DFT results

compound  space group  method  CBM effective mass [mₑ]
VOF2  P21/c, no. 14  r2SCAN+U  2.20
K3B6O10Br  R3m  r²SCAN  0.52
Rb3ReBr2F6  C2/m, no. 12  r²SCAN  11.00
InPuF6  Fm-3m, no. 225  r²SCAN  6.50
AcBiAs2  Pm, no. 6  r2SCAN+rVV10  0.20
MgCdTe2  I-42d  r2SCAN+rVV10  0.17
BiAsSe3  P21/m  r2SCAN+rVV10  0.35
Mg2HgSe3  Cc, no. 9  r2SCAN+rVV10  0.19
Sr2PbMnBr8  P2/m, no. 10  r2SCAN+U+rVV10  1.20
Tl2ReBr6  P-1, no. 2  r2SCAN+rVV10  2.00
Li3Eu2NbN4  C2/c, no. 15  r²SCAN  1.00
Rb3Ca2CdF9  P-3m1, no. 164  r²SCAN  0.61
ZnAl2Te4  P-42m, no. 111  r2SCAN+rVV10  0.46
Rb3Ho2ErO6  C2/m  r²SCAN  0.58
BiCrBr6  C2, no. 5  r2SCAN+U+rVV10  2.30
Ti2ON2  P1, no. 1  r²SCAN  0.98
CaBeTeO5  C2/c, no. 15  r²SCAN  0.62
CsUS3  Pm-3m  r2SCAN+rVV10  3.70
RbK2As  Fm-3m, no. 225  r2SCAN+rVV10  0.18
Na2OsCdH6  P-3m1, no. 164  r²SCAN  0.74
NaCr(SO4)2  P-3  r2SCAN+U  36.00
P2O3F4  Pcca, no. 54  r2SCAN+rVV10  0.62
C14H14F3NO3  P-1, no. 2  r2SCAN+rVV10  8.00
Rb4PdP2S8  P-1, no. 2  r2SCAN+rVV10  3.80